## a-In-Ga-O (cation ratio In:Ga = 2:1), In atom (bonded to 6 O; 3.00 Å from the defect) at interstitial H (charge +1; as a hydroxyl; nearest metals In at 2.3 Å, In at 2.5 Å, In at 2.8 Å, In at 2.8 Å and In at 2.8 Å)
DFT (r2SCAN) results
remark: such values missed their lab check, which had only other elements; a learned potential made the glass
¹¹⁵In quadrupolar coupling constant C_Q: 191 MHz
EFG asymmetry parameter η: 0.65

## amorphous In-Ga-Zn oxide (In:Ga:Zn = 3:1:1), In atom (bonded to 6 O at 2.14 to 2.26 Å), defect-free, quenched sample 6
r2SCAN with semicore states results
remark: such values missed their lab check, which had only other elements; a learned potential made the glass; the sign means little, as η is near 1
¹¹⁵In quadrupolar coupling constant C_Q: -210 MHz

## a-In-Ga-O (cation ratio In:Ga = 1:2), In atom (bonded to 6 O; 3.99 Å from the defect) at interstitial H (charge +1; as a hydroxyl; nearest metals Ga at 2.2 Å, Ga at 2.4 Å, Ga at 2.7 Å, Ga at 2.7 Å and Ga at 2.8 Å)
HSE06 on r2SCAN geometries results
remark: such values missed their lab check, which had only other elements; a learned potential made the glass; includes a lasting rearrangement of the glass
¹¹⁵In quadrupolar coupling constant C_Q: -287 MHz

## amorphous In₂O₃, In atom (bonded to 6 O at 2.05 to 2.25 Å), melt-quench model no. 7, without defects
LAK on r2SCAN geometries results
remark: such values missed their lab check, which had only other elements; a learned potential made the glass
¹¹⁵In quadrupolar coupling constant C_Q: 147 MHz

## amorphous In-Ga-Zn oxide (In:Ga:Zn = 4:1:1), In atom (bonded to 6 O; 2.80 Å from the defect) at interstitial H (charge -1; as a hydroxyl; nearest metals Zn at 2.5 Å, In at 2.5 Å, In at 2.7 Å, In at 2.8 Å and In at 3.0 Å)
DFT (r2SCAN) results
remark: such values missed their lab check, which had only other elements; a learned potential made the glass; metals trap two of the electrons, and in HSE06 such forms are almost never as stable as charge +1; includes a lasting rearrangement of the glass
¹¹⁵In quadrupolar coupling constant C_Q: -166 MHz
EFG asymmetry parameter η: 0.43

## a-In-Ga-O (cation ratio In:Ga = 1:5), In atom (with a share of the trapped electrons; neighbours O at 2.10, 2.12, 2.15 and 2.24 Å; nearest metal Ga at 2.62 Å; 5.06 Å from the defect) at interstitial H (charge -1; as a hydroxyl; nearest metals In at 2.5 Å, Ga at 2.6 Å, Ga at 2.6 Å, In at 3.0 Å and Ga at 3.2 Å)
HSE06 on r2SCAN geometries results
remark: such values missed their lab check, which had only other elements; a learned potential made the glass; metals trap two of the electrons, and in HSE06 such forms are almost never as stable as charge +1
¹¹⁵In quadrupolar coupling constant C_Q: -303 MHz
EFG asymmetry parameter η: 0.82

## a-In-Zn-O (cation ratio In:Zn = 2:1), In atom (bonded to 6 O; 3.00 Å from the defect) at an O vacancy holding two H (charge +2; as one H on metal and a hydroxyl; the missing O was bonded to 4 In; nearest metals In at 1.9 Å, In at 2.0 Å, In at 2.4 Å, In at 2.6 Å and In at 3.3 Å)
LAK on r2SCAN geometries results
remark: such values missed their lab check, which had only other elements; a learned potential made the glass; includes a lasting rearrangement of the glass
¹¹⁵In quadrupolar coupling constant C_Q: 211 MHz

## a-InGaZnO (In:Ga:Zn = 2:1:2), In atom (bonded to 5 O; to 4 O without the defect; 3.13 Å from the defect) at an O vacancy (charge +2; the missing O was bonded to 1 In, 1 Ga and 2 Zn; nearest metals Ga at 2.1 Å, Zn at 2.4 Å, In at 2.6 Å, Zn at 2.8 Å and In at 3.1 Å)
HSE06 on r2SCAN geometries results
remark: such values missed their lab check, which had only other elements; a learned potential made the glass; includes a lasting rearrangement of the glass
¹¹⁵In quadrupolar coupling constant C_Q: 202 MHz

## a-InGaZnO (In:Ga:Zn = 2:1:3), In atom (bonded to 5 O; 3.99 Å from the defect) at an O vacancy (charge +2; the missing O was bonded to 2 In and 2 Zn; nearest metals Zn at 1.8 Å, In at 2.6 Å, Zn at 2.6 Å, In at 2.7 Å and In at 3.4 Å)
HSE06 on r2SCAN geometries results
remark: such values missed their lab check, which had only other elements; a learned potential made the glass; includes a lasting rearrangement of the glass
¹¹⁵In quadrupolar coupling constant C_Q: 189 MHz

## a-In-Ga-O (cation ratio In:Ga = 3:1), In atom (bonded to 5 O; to 6 O without the defect; 3.36 Å from the defect) at an O vacancy holding two H (charge 0; as two H on metals; the missing O was bonded to 2 In and 2 Ga; nearest metals Ga at 1.8 Å, In at 2.3 Å, Ga at 2.5 Å, In at 2.6 Å and Ga at 3.5 Å)
DFT (r2SCAN) results
remark: such values missed their lab check, which had only other elements; a learned potential made the glass
¹¹⁵In quadrupolar coupling constant C_Q: 275 MHz
EFG asymmetry parameter η: 0.75

## a-In-Zn-O (cation ratio In:Zn = 5:1), In atom (bonded to 5 O at 2.09 to 2.39 Å), melt-quench model no. 3, without defects
LAK on r2SCAN geometries results
remark: such values missed their lab check, which had only other elements; a learned potential made the glass
¹¹⁵In quadrupolar coupling constant C_Q: -97 MHz

## a-InGaZnO (In:Ga:Zn = 2:3:1), In atom (bonded to 6 O; 3.54 Å from the defect) at interstitial H (charge -1; as H on metal; nearest metals Ga at 1.7 Å, Zn at 1.8 Å, Ga at 2.7 Å, Ga at 3.1 Å and In at 3.2 Å)
DFT (r2SCAN) results
remark: such values missed their lab check, which had only other elements; a learned potential made the glass; usually not the lowest form at this charge
¹¹⁵In quadrupolar coupling constant C_Q: -235 MHz
EFG asymmetry parameter η: 0.17